LAK run on (100)-oriented GeSi5 surface (Imm2), 5.8 Å film with H-terminated surfaces finished: ionization potential = 5.05 eV
SevenNet-0 (machine-learned potential) run on Mg2ZnO3 (P-3m1), N substituting for O (next to 3 Mg and 3 Zn), under +3% of biaxial strain in the (0001) plane ({111} on the underlying cubic axes), 1 in 12 finished: substitution energy = 4.42 eV